formula  system  theory  remark  result
reaction H2CN(g) → HCN(g) + H(g)  parent molecule: methaniminyl radical  B2GP-PLYP-D3(BJ)//ωB97X-D3(BJ)  not checked against measurements  dissociation energy at 0 K 1.01 eV
bare C54-TiSi2(001)  reaction [C4H9S]* + HfCl4 → Cl* + [C4H9S]HfCl3 at a full inhibitor layer of butanethiol (bound by BuSH → C4H9S* + H*; 5.1 per nm²), less one molecule per cell,, 1.57 nm² cell, gas at 10 Pa  transition-state theory on rev-vdW-DF2//r2SCAN+rVV10  not checked against measurements; from a constrained structure, not a true saddle; the products lie above the transition state; the separated products may be too high; the slab has a lower form; the top may be a constrained point on the way into the layer; with estimated vibrations  log10 of the net turnover frequency in s⁻¹ at 150 °C, neglecting competing reactions -8.8; log10 of the net turnover frequency in s⁻¹ at 250 °C, neglecting competing reactions -5.9; log10 of the net turnover frequency in s⁻¹ at 350 °C, neglecting competing reactions -4.0
amorphous oxide of Ga and Zn in the atomic ratio 1:1  O atom (bonded to 2 Ga and 1 Zn; 1.93 Å from the defect) at interstitial H (charge -1; as a hydroxyl; nearest metals Zn at 2.5 Å, Ga at 2.6 Å, Zn at 2.6 Å, Zn at 2.6 Å and Zn at 2.6 Å)  HSE06 on r2SCAN geometries  such values missed their lab check; a learned potential made the glass; it may ionize in a larger cell; metals trap two of the electrons, and in HSE06 such forms are almost never as stable as charge +1; includes a lasting rearrangement of the glass  ¹⁷O NMR quadrupolar coupling parameter C_Q 5.34 MHz
ordinary Si-Si bond close to the interface of SiO2 with Si0.75Ge0.25(001) coherently strained to Si  in the Si0.75Ge0.25, 1.6 Å away from interface 1, site bonded to 1 oxygen and 3 silicon atoms  HSE06  one site in one model; one charge is only metastable; this method missed its lab check; includes rebonding  defect transition level above the valence band of Si0.75Ge0.25 for charge +1 → 0, without lattice relaxation after the transition 0.38 eV; reorganization energy in the final charge state, q = +1 → 0 1.50 eV; mass-weighted atomic displacement on charge capture or emission, ΔQ (+1/0) 10.7 amu^½ Å